DFT results

DFT (r2SCAN) run on C14 Laves phase SmRe2 (remark: metallic, and in good metals electrons carry most of the heat) finished: K/G = 6.41, longitudinal speed of sound = 4.02 km/s, transverse sound velocity = 1.44 km/s, Debye-averaged speed of sound = 1.64 km/s, Debye temperature (ΘD) = 183 K, minimum lattice thermal conductivity = 0.54 W m⁻¹ K⁻¹
DFT (r2SCAN) run on α-sodium metavanadate (space group C2/c) finished: K/G = 1.78, longitudinal speed of sound = 4.68 km/s, transverse sound velocity = 2.65 km/s, Debye-averaged speed of sound = 2.95 km/s, Debye temperature (ΘD) = 366 K, minimum lattice thermal conductivity = 0.96 W m⁻¹ K⁻¹
r2SCAN+rVV10 run on C8H22Br2Si3 (space group C2/c) finished: K/G = 1.94, longitudinal speed of sound = 3.03 km/s, transverse sound velocity = 1.67 km/s, Debye-averaged speed of sound = 1.86 km/s, Debye temperature (ΘD) = 252 K, minimum lattice thermal conductivity = 0.73 W m⁻¹ K⁻¹
DFT (r2SCAN) run on Cu5SnAs (space group P4/mmm) (remark: metallic, and in good metals electrons carry most of the heat) finished: K/G = 3.73, longitudinal speed of sound = 4.38 km/s, transverse sound velocity = 1.95 km/s, Debye-averaged speed of sound = 2.20 km/s, Debye temperature (ΘD) = 268 K, minimum lattice thermal conductivity = 0.77 W m⁻¹ K⁻¹
DFT (r2SCAN) run on BaZnIn2Sn (space group Imm2) (remark: metallic, and in good metals electrons carry most of the heat) finished: K/G = 2.01, longitudinal speed of sound = 3.36 km/s, transverse sound velocity = 1.84 km/s, Debye-averaged speed of sound = 2.05 km/s, Debye temperature (ΘD) = 202 K, minimum lattice thermal conductivity = 0.43 W m⁻¹ K⁻¹
r2SCAN+rVV10 run on Ga3PTe3 (space group Cm) finished: K/G = 1.61, longitudinal speed of sound = 3.97 km/s, transverse sound velocity = 2.31 km/s, Debye-averaged speed of sound = 2.57 km/s, Debye temperature (ΘD) = 254 K, minimum lattice thermal conductivity = 0.53 W m⁻¹ K⁻¹
DFT (r2SCAN) run on La3Sc2S7 (space group Cm) (remark: metallic, and in good metals electrons carry most of the heat) finished: K/G = 2.12, longitudinal speed of sound = 5.41 km/s, transverse sound velocity = 2.91 km/s, Debye-averaged speed of sound = 3.25 km/s, Debye temperature (ΘD) = 338 K, minimum lattice thermal conductivity = 0.76 W m⁻¹ K⁻¹
r2SCAN+U run on Ca2MnNb2O8 (space group C2/c) finished: K/G = 2.77, longitudinal speed of sound = 6.18 km/s, transverse sound velocity = 3.05 km/s, Debye-averaged speed of sound = 3.42 km/s, Debye temperature (ΘD) = 438 K, minimum lattice thermal conductivity = 1.3 W m⁻¹ K⁻¹